According to r²SCAN, tetragonal Ga4NP3 [P-4m2] (under +2.25% shear between [100] and [001]) has an electron effective mass of 0.14 m_0. According to PET-OMat-S (machine-learned potential), hexagonal La4CdOS6 [P63mc] has a lowest q = 0 optical phonon frequency ν_opt (minus sign if imaginary) of 32.22 cm-1. According to LDA, trigonal SnGe2Se3 [P3m1] has a bulk elastic modulus of 51 GPa. According to rVV10, trigonal TaSi2C3 [P3m1] has a computed bandgap energy of 0.00 eV. According to PET-OMat-S (machine-learned potential), monoclinic CoAu2Cu3 [P2/m] (under biaxial strain of -0.5% in the (001) plane) has a strain energy of 0.532 meV/atom and an average in-plane stress (σ_xx + σ_yy)/2 (tensile > 0) of -1.250 GPa. According to PBEsol, orthorhombic Si3ZrO8 [Cmmm] has an enthalpy of formation of -2.21 eV per atom. According to PBEsol, Au2NiSn [Fm-3m] (remark: without LO-TO splitting) has a highest optical phonon frequency at Γ of 146 cm-1. According to PBEsol, a freestanding sheet of tungsten disulfide has an electron affinity (EA) of 3.81 eV. According to PET-OMat-S (machine-learned potential), orthorhombic HfZrNb2O8 [Pmm2] has a G_VRH of 68.79 GPa and an E_VRH of 180.8 GPa. At the PBE level, monoclinic Bi2TiMoO8 [C2] shows a hole effective mass m_h* harmonically averaged over directions of 1.188 m_0. At the PET-OMAD-S (machine-learned potential) level, Ca2InVO6 [P4/mmm] (remark: without LO-TO splitting) shows a highest optical phonon frequency at Γ of 869 cm-1. According to PBEsol, cubic MgCdAl4O8 [F-43m] has a density ρ of 4.390 g/cm^3, a mean nearest-neighbour distance of 1.944 Å, a lattice parameter a of 8.261 Å and a mean Mg-site bond distance (CN = 4) of 1.991 Å.